Computed values

| formula | space group | method | result |
|---|---|---|---|
| Bi1 Sc1 Se3 | No. 11 | r²SCAN shifted to the HSE06 gap with spin–orbit coupling | calculated absorption onset relative to the band gap 0.39 eV; lowest photon energy with direct absorption coefficient α$_{dir}$ ≥ 10 μm⁻¹ 1.84 eV; coefficient of direct absorption for 589 nm light 16 per μm; ideal solar cell efficiency η (thickness L = 0.5 μm, direct absorption) 21.1 % |
| H2 K4 Se4 | No. 12 | r²SCAN+rVV10 shifted to the HSE06 gap | calculated absorption onset relative to the band gap 0.28 eV; lowest photon energy with direct absorption coefficient α$_{dir}$ ≥ 10 μm⁻¹ 4.14 eV; coefficient of direct absorption for 589 nm light 0.00 per μm; ideal solar cell efficiency η (thickness L = 0.5 μm, direct absorption) 5.4 % |
| Ba1 N6 Ti4 | No. 63 | r²SCAN shifted to the HSE06 gap | calculated absorption onset relative to the band gap 0.23 eV; lowest photon energy with direct absorption coefficient α$_{dir}$ ≥ 10 μm⁻¹ 1.58 eV; coefficient of direct absorption for 589 nm light 9.9 per μm; ideal solar cell efficiency η (thickness L = 0.5 μm, direct absorption) 25.4 % |
| CsTlSnSe2 | C2/m | r²SCAN+rVV10 shifted to the HSE06 gap | calculated absorption onset relative to the band gap 0.37 eV; lowest photon energy with direct absorption coefficient α$_{dir}$ ≥ 10 μm⁻¹ 2.91 eV; coefficient of direct absorption for 589 nm light 3.2 per μm; ideal solar cell efficiency η (thickness L = 0.5 μm, direct absorption) 21.9 % |
| Ba2ZrOSe3 | Immm | r²SCAN+rVV10 shifted to the HSE06 gap | calculated absorption onset relative to the band gap 0.43 eV; lowest photon energy with direct absorption coefficient α$_{dir}$ ≥ 10 μm⁻¹ 2.98 eV; coefficient of direct absorption for 589 nm light 0.56 per μm; ideal solar cell efficiency η (thickness L = 0.5 μm, direct absorption) 15.4 % |
| F5 K1 W1 | No. 15 | r²SCAN+U shifted to the HSE06 gap | calculated absorption onset relative to the band gap 1.64 eV; lowest photon energy with direct absorption coefficient α$_{dir}$ ≥ 10 μm⁻¹ 4.27 eV; coefficient of direct absorption for 589 nm light 0.00 per μm; ideal solar cell efficiency η (thickness L = 0.5 μm, direct absorption) 0.2 % |
| I5 Rb2 V1 | No. 8 | r²SCAN+U+rVV10 shifted to the HSE06 gap | calculated absorption onset relative to the band gap 0.43 eV; lowest photon energy with direct absorption coefficient α$_{dir}$ ≥ 10 μm⁻¹ 2.66 eV; coefficient of direct absorption for 589 nm light 0.14 per μm; ideal solar cell efficiency η (thickness L = 0.5 μm, direct absorption) 13.7 % |
| In1 S6 Sr5 | No. 12 | r²SCAN+rVV10 shifted to the HSE06 gap | calculated absorption onset relative to the band gap 0.08 eV; lowest photon energy with direct absorption coefficient α$_{dir}$ ≥ 10 μm⁻¹ 0.82 eV; coefficient of direct absorption for 589 nm light 0.52 per μm; ideal solar cell efficiency η (thickness L = 0.5 μm, direct absorption) 6.0 % |
| Cr2 Cu1 Ni1 O8 | No. 12 | r²SCAN+U shifted to the HSE06 gap | calculated absorption onset relative to the band gap 0.28 eV; lowest photon energy with direct absorption coefficient α$_{dir}$ ≥ 10 μm⁻¹ 3.71 eV; coefficient of direct absorption for 589 nm light 0.00 per μm; ideal solar cell efficiency η (thickness L = 0.5 μm, direct absorption) 4.6 % |
| Ga1 O6 V2 | No. 102 | r²SCAN+U shifted to the HSE06 gap | calculated absorption onset relative to the band gap 0.08 eV; lowest photon energy with direct absorption coefficient α$_{dir}$ ≥ 10 μm⁻¹ 2.56 eV; coefficient of direct absorption for 589 nm light 0.00 per μm; ideal solar cell efficiency η (thickness L = 0.5 μm, direct absorption) 13.0 % |
| Ca2MgBi2 | Cmc21 | r²SCAN shifted to the HSE06 gap with spin–orbit coupling | calculated absorption onset relative to the band gap 0.59 eV; lowest photon energy with direct absorption coefficient α$_{dir}$ ≥ 10 μm⁻¹ 1.77 eV; coefficient of direct absorption for 589 nm light 22 per μm; ideal solar cell efficiency η (thickness L = 0.5 μm, direct absorption) 2.7 % |
| Ba2 Sb2 Sr1 | No. 164 | r²SCAN+rVV10 shifted to the HSE06 gap | calculated absorption onset relative to the band gap 0.45 eV; lowest photon energy with direct absorption coefficient α$_{dir}$ ≥ 10 μm⁻¹ 1.55 eV; coefficient of direct absorption for 589 nm light 15 per μm; ideal solar cell efficiency η (thickness L = 0.5 μm, direct absorption) 16.7 % |
| Ag1 Br6 Rb1 Tl1 | No. 5 | r²SCAN+rVV10 shifted to the HSE06 gap | calculated absorption onset relative to the band gap 0.14 eV; lowest photon energy with direct absorption coefficient α$_{dir}$ ≥ 10 μm⁻¹ 1.31 eV; ideal solar cell efficiency η (thickness L = 0.5 μm, direct absorption) 21.0 % |
| BiAuO2 | R-3m | r²SCAN shifted to the HSE06 gap | calculated absorption onset relative to the band gap 1.50 eV; lowest photon energy with direct absorption coefficient α$_{dir}$ ≥ 10 μm⁻¹ 3.60 eV; coefficient of direct absorption for 589 nm light 0.00 per μm; ideal solar cell efficiency η (thickness L = 0.5 μm, direct absorption) 2.0 % |
| Sr2Ag2TeSF2 | P4mm | r²SCAN shifted to the HSE06 gap | calculated absorption onset relative to the band gap 0.05 eV; lowest photon energy with direct absorption coefficient α$_{dir}$ ≥ 10 μm⁻¹ 3.90 eV; coefficient of direct absorption for 589 nm light 2.0 per μm; ideal solar cell efficiency η (thickness L = 0.5 μm, direct absorption) 22.1 % |
| Ag1 K1 Se1 | No. 129 | r²SCAN+rVV10 shifted to the HSE06 gap | calculated absorption onset relative to the band gap 0.03 eV; lowest photon energy with direct absorption coefficient α$_{dir}$ ≥ 10 μm⁻¹ 2.93 eV; coefficient of direct absorption for 589 nm light 4.2 per μm; ideal solar cell efficiency η (thickness L = 0.5 μm, direct absorption) 30.9 % |
| Ni3 S4 Tl2 | No. 69 | r²SCAN shifted to the HSE06 gap | calculated absorption onset relative to the band gap 0.60 eV; lowest photon energy with direct absorption coefficient α$_{dir}$ ≥ 10 μm⁻¹ 2.04 eV; coefficient of direct absorption for 589 nm light 12 per μm; ideal solar cell efficiency η (thickness L = 0.5 μm, direct absorption) 17.5 % |
| Cr2 S3 Se1 | No. 156 | r²SCAN+rVV10 shifted to the HSE06 gap | calculated absorption onset relative to the band gap 0.10 eV; lowest photon energy with direct absorption coefficient α$_{dir}$ ≥ 10 μm⁻¹ 1.01 eV; coefficient of direct absorption for 589 nm light 20 per μm; ideal solar cell efficiency η (thickness L = 0.5 μm, direct absorption) 19.1 % |
| Co1 Li4 O6 Po1 | No. 5 | r²SCAN+U shifted to the HSE06 gap | calculated absorption onset relative to the band gap 0.50 eV; lowest photon energy with direct absorption coefficient α$_{dir}$ ≥ 10 μm⁻¹ 2.68 eV; coefficient of direct absorption for 589 nm light 0.070 per μm; ideal solar cell efficiency η (thickness L = 0.5 μm, direct absorption) 12.1 % |
| Bi2 K3 Rb3 | No. 156 | r²SCAN+rVV10 shifted to the HSE06 gap | calculated absorption onset relative to the band gap 0.19 eV; lowest photon energy with direct absorption coefficient α$_{dir}$ ≥ 10 μm⁻¹ 1.65 eV; coefficient of direct absorption for 589 nm light 28 per μm; ideal solar cell efficiency η (thickness L = 0.5 μm, direct absorption) 6.7 % |
| Cu1 O6 Pd1 Y2 | No. 14 | r²SCAN shifted to the HSE06 gap | calculated absorption onset relative to the band gap 0.28 eV; lowest photon energy with direct absorption coefficient α$_{dir}$ ≥ 10 μm⁻¹ 2.31 eV; coefficient of direct absorption for 589 nm light 0.00 per μm; ideal solar cell efficiency η (thickness L = 0.5 μm, direct absorption) 15.0 % |
| Cu2 Rb1 Sc3 Te6 | No. 12 | r²SCAN+rVV10 shifted to the HSE06 gap | calculated absorption onset relative to the band gap 0.50 eV; lowest photon energy with direct absorption coefficient α$_{dir}$ ≥ 10 μm⁻¹ 1.76 eV; coefficient of direct absorption for 589 nm light 25 per μm; ideal solar cell efficiency η (thickness L = 0.5 μm, direct absorption) 13.8 % |
| Mo1 N2 | No. 194 | r²SCAN shifted to the HSE06 gap | calculated absorption onset relative to the band gap 0.00 eV; lowest photon energy with direct absorption coefficient α$_{dir}$ ≥ 10 μm⁻¹ 1.86 eV; coefficient of direct absorption for 589 nm light 18 per μm; ideal solar cell efficiency η (thickness L = 0.5 μm, direct absorption) 30.6 % |
| Ag3 Br2 F1 | No. 36 | r²SCAN shifted to the HSE06 gap | calculated absorption onset relative to the band gap 0.86 eV; lowest photon energy with direct absorption coefficient α$_{dir}$ ≥ 10 μm⁻¹ 3.82 eV; coefficient of direct absorption for 589 nm light 0.32 per μm; ideal solar cell efficiency η (thickness L = 0.5 μm, direct absorption) 10.2 % |
| Cs4InSbCl12 | P4/mmm | r²SCAN+rVV10 shifted to the HSE06 gap | calculated absorption onset relative to the band gap 0.28 eV; lowest photon energy with direct absorption coefficient α$_{dir}$ ≥ 10 μm⁻¹ 6.04 eV; coefficient of direct absorption for 589 nm light 0.00 per μm; ideal solar cell efficiency η (thickness L = 0.5 μm, direct absorption) 11.8 % |
| Br6 Cs1 K2 Ti1 | No. 1 | r²SCAN+U+rVV10 shifted to the HSE06 gap | calculated absorption onset relative to the band gap 1.15 eV; lowest photon energy with direct absorption coefficient α$_{dir}$ ≥ 10 μm⁻¹ 4.12 eV; coefficient of direct absorption for 589 nm light 0.00 per μm; ideal solar cell efficiency η (thickness L = 0.5 μm, direct absorption) 1.5 % |
| K5MnCl8 | Cmmm | r²SCAN+U+rVV10 shifted to the HSE06 gap | calculated absorption onset relative to the band gap 0.71 eV; lowest photon energy with direct absorption coefficient α$_{dir}$ ≥ 10 μm⁻¹ 3.28 eV; coefficient of direct absorption for 589 nm light 0.00 per μm; ideal solar cell efficiency η (thickness L = 0.5 μm, direct absorption) 5.1 % |
| Se4 Sn1 Zr1 | No. 36 | r²SCAN+rVV10 shifted to the HSE06 gap | calculated absorption onset relative to the band gap 0.48 eV; lowest photon energy with direct absorption coefficient α$_{dir}$ ≥ 10 μm⁻¹ 2.10 eV; coefficient of direct absorption for 589 nm light 10 per μm; ideal solar cell efficiency η (thickness L = 0.5 μm, direct absorption) 19.7 % |
| Ca2 Ga1 Sb1 Se5 | No. 36 | r²SCAN+rVV10 shifted to the HSE06 gap | calculated absorption onset relative to the band gap 0.66 eV; lowest photon energy with direct absorption coefficient α$_{dir}$ ≥ 10 μm⁻¹ 2.49 eV; coefficient of direct absorption for 589 nm light 1.2 per μm; ideal solar cell efficiency η (thickness L = 0.5 μm, direct absorption) 14.6 % |
| La1 S4 Tl5 | No. 12 | r²SCAN+rVV10 shifted to the HSE06 gap | calculated absorption onset relative to the band gap 0.98 eV; lowest photon energy with direct absorption coefficient α$_{dir}$ ≥ 10 μm⁻¹ 2.13 eV; coefficient of direct absorption for 589 nm light 8.5 per μm; ideal solar cell efficiency η (thickness L = 0.5 μm, direct absorption) 9.7 % |
| Sr11LaFe6Mo6O36 | P1 | r²SCAN+U shifted to the HSE06 gap | calculated absorption onset relative to the band gap 0.61 eV; lowest photon energy with direct absorption coefficient α$_{dir}$ ≥ 10 μm⁻¹ 1.56 eV; coefficient of direct absorption for 589 nm light 13 per μm; ideal solar cell efficiency η (thickness L = 0.5 μm, direct absorption) 15.0 % |
| Cs3 S8 Sc3 Sn1 | No. 166 | r²SCAN+rVV10 shifted to the HSE06 gap | calculated absorption onset relative to the band gap 0.09 eV; lowest photon energy with direct absorption coefficient α$_{dir}$ ≥ 10 μm⁻¹ 3.18 eV; coefficient of direct absorption for 589 nm light 1.1 per μm; ideal solar cell efficiency η (thickness L = 0.5 μm, direct absorption) 24.5 % |